GaTaO4 (gallium tantalate) in Pbcn, orthorhombic, (010)-oriented surface, d_slab = 17.4 Å by mBEEF -> ionization energy 7.33 eV
Ta5Si3 (pentatantalum trisilicide) in Fmmm, orthorhombic, Sb_Ta (4-fold site), on 1 of 20 sublattice sites by HSE06 hybrid DFT -> N(E) within ~0.4 eV of E_F 0.315 states/eV per atom
Ta2MoN3 in P-6m2, (11-20) surface, 7.3 Å film by r2SCAN meta-GGA -> N(E) within ~0.2 eV of E_F 0.429 states/eV per atom
MgCd3S3Se in P3m1, (11-20) surface, 6.2 Å film by DFT (PBEsol) -> ionization energy 6.02 eV
Ge1 Mn8 Os2 Si1 in C2/m, monoclinic by r2SCAN meta-GGA (remark: doubtful: the cell and its end members may not have kept one structure) -> mixing energy relative to Mn4OsGe and Mn4OsSi in the Cmmm structure 2.125 meV per atom
Au1 Ba1 Sn1 in P63/mmc, hexagonal, (11-20)-oriented surface, d_slab = 9.4 Å by r2SCAN meta-GGA -> workfunction 3.49 eV
Co1 Cu1 Pd1 Sn1 in P3m1, trigonal by r2SCAN meta-GGA -> formation energy per atom 0.27 eV/atom
Fe1 Mn2 Ni4 Pt4 in Immm, orthorhombic by r2SCAN meta-GGA -> volume per atom 13.2 Å^3/atom
Mo1 O6 V2 in P42/mnm, tetragonal, (101)-oriented surface, d_slab = 8.1 Å by HISS -> electron affinity (EA) 5.15 eV
Ag3 Te1 in Pm-3m, cubic, (311)-oriented surface, d_slab = 7.7 Å by HSE06 hybrid DFT -> computed E_gap 0.61 eV
B1 Pt2 in P63/mmc, hexagonal by optPBE-vdW (remark: doubtful: it includes the strain energy of another functional's geometry) -> formation energy per atom -0.13 eV/atom
Cr1 La2 O6 in C2/c, monoclinic, Cl_O (site 3 of 3), on 1 of 24 sublattice sites by DFT (PBEsol) -> substitution energy E_sub 1.98 eV
C6 Nb1 Zr5 in C2/m, monoclinic, neutral V_C (site 2 of 2), 36-atom supercell, elemental reference states by PET-OMat-S (machine-learned potential) -> defect formation enthalpy ΔH_f 1.05 eV
Ce6CoSn2 in P-62m by PET-OMat-S (machine-learned potential) -> volume per atom 26.6 Å^3/atom
AgZn2GaS4, (100) film, about 11 Å thick ({110} on the underlying tetragonal axes), with O for the outermost S by r2SCAN meta-GGA -> ionization energy 6.67 eV
Cs2AgRhF6 in Fm-3m by DFT (PBEsol) -> Poisson's ratio from the Hill-averaged bulk and shear moduli 0.358, isotropic aggregate V_P 3.570 km s⁻¹, shear sound speed (polycrystalline) 1.680 km s⁻¹, Debye characteristic temperature from elastic data 219.2 K
Li1 Tl1 in Pm-3m, cubic, (110)-oriented surface, d_slab = 21.7 Å by HSE06 hybrid DFT -> computed E_gap 0.00 eV
As1 F5 K1 O1 Rb1 in Imm2, orthorhombic by revTPSS (remark: doubtful: it includes the strain energy of another functional's geometry) -> mixing energy relative to Rb2AsOF5 and K2AsOF5 in the I4mm structure 2.576 meV per atom
Ag1 In5 Ni2 Pd2 in P3m1, trigonal by optPBE-vdW -> N(E) within ~0.2 eV of E_F 0.433 states/eV per atom
Ga5 In3 Sb8 in P3m1, trigonal, Cd_Ga (site 1 of 5), on 1 of 15 sublattice sites by r2SCAN meta-GGA -> substitution energy E_sub 0.34 eV
Sr3Al2SnGe in Imm2, neutral Al-on-Sn antisite, 35-atom cell by HSE06 hybrid DFT -> N(E) within ~0.4 eV of E_F 0.239 states/eV per atom
Bi2 Se1 Te2 in P21/m, monoclinic, (100)-oriented surface, d_slab = 12.3 Å by HISS (remark: doubtful: it includes the strain energy of another functional's geometry) -> surface energy 0.11 J m-2
As5 Ga3 In3 P1 in Cm, monoclinic by r²SCAN+SOC -> computed widest band gap in the vicinity of the Fermi level 0.389 eV, computed energy gap between occupied and unoccupied states 0.389 eV
Nb5 Ta8 in P-1, triclinic, (100)-oriented surface, d_slab = 5.2 Å by DFT (PBEsol) -> surface energy 2.76 J m-2
Ge11Si5 in Cm, neutral Ge vacancy (site 8 of 11), 48-atom cell by r2SCAN meta-GGA (remark: doubtful: a label or description may not fit the structure that was computed) -> average outward movement of the atoms coordinating the defect site -0.608 Å, largest displacement magnitude among host-lattice atoms 2.253 Å
La2 Ni1 Ru3 in R-3m, rhombohedral, Hf_La, on 1 of 8 sublattice sites by r²SCAN+SOC -> N(E) within ~0.4 eV of E_F 0.867 states/eV per atom
Co1 Cu1 Sn4 in R-3m, rhombohedral, (11-20)-oriented surface, d_slab = 6.6 Å by r2SCAN meta-GGA -> N(E) within ~0.2 eV of E_F 0.719 states/eV per atom
Ca3 N4 O8 Ta4 Zn1 in P-42m, tetragonal by r2SCAN meta-GGA -> directionally averaged hole effective mass (harmonic mean) 0.400 mₑ
Cd7 Mg1 Se3 Te5 in Cm, monoclinic, neutral V_Se (site 1 of 2), calculated in a cell of 32 atoms by r²SCAN0 -> computed widest band gap in the vicinity of the Fermi level 2.431 eV, computed energy gap between occupied and unoccupied states 2.431 eV
C3 Hf1 Mo1 Ta2 in R3m, rhombohedral by SevenNet-l3i5 (machine-learned potential) -> c44 81.28 GPa, Poisson's ratio from the Hill-averaged bulk and shear moduli 0.333, isotropic aggregate V_P 5.333 km s⁻¹, shear sound speed (polycrystalline) 2.667 km s⁻¹, Debye characteristic temperature from elastic data 381.5 K
CrCuAl in P4/nmm, (110) surface, 8.3 Å film by HSE12s -> computed E_gap 0.00 eV
OsSbTe in P21/c by MS-PBEl (remark: doubtful: it includes the strain energy of another functional's geometry) -> formation energy per atom -0.11 eV/atom